compound; space group; case; functional; mean Nb-site bond distance (CN = 5) [Å]
Pb2SbNbO6; Pmm2; on the lattice of Pb2SbVO6; GGA-PBEsol; 1.936